Computed values

GGA-PBEsol run on Be3HgS4 [P-43m] finished: low-frequency dielectric constant = 9.8
GGA-PBEsol run on LaRu2P2 [I4/mmm], cell parameters taken from LaRu2Si2 finished: average DOS within approximately ±0.2 eV of the Fermi level = 0.441 states/eV per atom, Drude ħω_p (rms average over x, y and z) = 3.639 eV, in-plane Drude plasma frequency = 2.955 eV, free-carrier plasma energy in the c direction = 4.717 eV, mean ρ_0 × λ over crystal directions = 17.28 10⁻¹⁶ Ω m², basal-plane ρλ = 24.05 10⁻¹⁶ Ω m²
HSE06@PBE run on LiBGeO4 [I-4], 6 GPa finished: calculated VBM–CBM gap = 6.94 eV
GGA-PBEsol run on LaPd2 [P6/mmm] finished: formation energy from the elements = -0.68 eV per atom